First-principles data

crystal & symmetry & case & theory & result \\
\hline
wurtzite AlN & #186 & pair made of a Sc-on-Al substitution and a N monovacancy, q = -2, S = 1/2, approximately C1 symmetry & r²SCAN on HSE06 geometries & net unpaired spin on all aluminum atoms combined 0.43 electrons; net unpaired spin on all nitrogen atoms combined 0.21 electrons; net unpaired spin on all scandium atoms combined 0.36 electrons \\
α-Al$_{2}$O$_{3}$ & #167 & pair made of a C-on-O substitution and a C-on-O substitution, q = -1, S = 1/2, approximately C1 symmetry & DFT-HSE06 & net unpaired spin on all aluminum atoms combined 0.18 electrons; net unpaired spin on all carbon atoms combined 0.70 electrons; net unpaired spin on all oxygen atoms combined 0.12 electrons \\